Computed values

## In5PAs4 (Cm), neutral In vacancy (site 1 of 5), 30-atom simulation cell
HSEsol results
calculated gap between the highest occupied and lowest unoccupied levels: 0.000 eV

## CdMgTe2 (R3m), neutral Te vacancy (next to 3 Cd and 1 Mg), 28-atom simulation cell
DFT (PBEsol) results
mean radial displacement of the defect's first coordination shell (positive outward): -0.399 angstrom
maximum displacement of a host atom from its unrelaxed position: 0.764 angstrom

## MnP-type nickel monosilicide, (001) surface, film thickness 11.0 Å
DFT (PBE) results
remark: doubtful: it includes the strain energy of another functional's geometry
surface energy: 1.87 J/m^2

## rock-salt InN (Fm-3m), (001) surface, 4.7 Å film
DFT (PBEsol) results
electronic DOS in a window of about ±0.2 eV centered on the Fermi energy: 0.138 states/eV per atom

## InAlNa2Si4O12 (C2)
PBE+D3 results
remark: doubtful: it includes the strain energy of another functional's geometry
E_f: -2.66 eV/atom

## MgB2TiO6 (R-3)
PBE0 results
calculated maximum gap around the Fermi energy: 5.401 eV
calculated gap between the highest occupied and lowest unoccupied levels: 5.401 eV

## W3NbSe8 (Pmm2), neutral Se-on-W antisite (site 1 of 3), 24-atom cell, chemical potentials of the pure elements
PET-MAD-S 1.6 (machine-learned potential) results
remark: doubtful: it includes the strain energy of another functional's geometry
E_f: 4.76 eV

## monoclinic AlGaO3 (C2/m), neutral O vacancy (next to 1 Al and 3 Ga), 30-atom cell, chemical potentials of the pure elements
r2SCAN+D3(BJ) results
E_f: 6.48 eV

## CuAgAs2S2 (Pmn21)
r2SCAN meta-GGA results
remark: doubtful: the gap is so narrow that the bands may be crossed or inverted
calculated smallest valence-to-conduction band gap at the same k-point: 0.215 eV

## K4Na2Al2AsP3 (Cm)
DFT (PBE) results
E_f: -0.57 eV/atom

## NbTaC (P3m1), (11-20) surface, film thickness 7.8 Å
DFT (PBE) results
WF: 3.55 eV

## Ge2Si (C2/m), neutral Ge vacancy (next to 3 Ge and 1 Si), in-plane biaxial strain of +0.5%, (001) orientation (pseudocubic {311}), 36-atom simulation cell
DFT (PBE) results
remark: doubtful
total magnetization of the cell: 0.234 μB
largest local magnetic moment (spin contribution): 0.052 μB

## SnZnAsP (Cc)
DFT (PBEsol) results
arithmetic mean of the Voigt and Reuss shear moduli: 36.57 GPa
Young's modulus (Voigt–Reuss–Hill average): 92.78 GPa
Hill-averaged Poisson ratio: 0.269
polycrystalline P-wave velocity: 4.759 km/s
polycrystalline transverse sound velocity: 2.677 km/s
Debye temperature from elastic constants: 309.2 K

## graphite (carbon) (P63/mmc)
rev-vdW-DF2 results
lattice parameter a: 2.468 angstrom
unit-cell parameter c: 6.598 angstrom
density ρ: 2.292 g/cm3
mean nearest-neighbour (NN) spacing: 1.425 angstrom
average layer-to-layer distance: 3.299 angstrom
experiment: a = 2.461, c = 6.708 Å (graphite, 288 K, X-ray diffraction), density = 2.26 g/cm³ (hexagonal, 293 K)

## FeNiSn2 (P6/mmm)
MACE-MPA-0 (machine-learned potential) results
E_f: -0.10 eV/atom

## Ta2Se3S (P3m1)
PBE+D3(BJ) results
E_f: -0.88 eV/atom

## Ta8BC3 (P422)
DFT (PBEsol) results
calculated energy band gap: 0.00 eV

## In3AsSb2 (P3m1), (11-20) surface, film thickness 6.8 Å
DFT (PBE) results
ionisation energy: 4.57 eV

## epsilon-indium(II) selenide, freestanding sheet, 1-layer
PBE+D3(BJ) results
ionisation energy: 6.01 eV

## AlGaInAs3 (Imm2), (100) surface, film thickness 8.2 Å
MACE-MPA-0 (machine-learned potential) results
surface energy: 0.52 J/m^2

## Pd4Se (P-421c), (001) surface, film thickness 8.5 Å
r2SCAN meta-GGA results
WF: 4.75 eV

## Zr4AgZn (Cmmm)
PET-OMAD-S (machine-learned potential) results
mean atomic volume: 20.1 Å³ per atom

## BiY3Se4 (Pm-3m)
DFT (PBEsol) results
remark: doubtful: the cell and its end members may not have kept one structure
BiSe–YSe mixing energy (Fm-3m endmembers as reference): 85.28 meV atom⁻¹

## cadmium dichloride (CdCl2) (R-3m), neutral Cl interstitial, 48-atom simulation cell
r2SCAN+D3(BJ) results
maximum displacement of a host atom from its unrelaxed position: 1.905 angstrom